RbAlO₂ in Fd3̄m, no. 227
functional: QSGW
QSGW direct band gap: 8.31 eV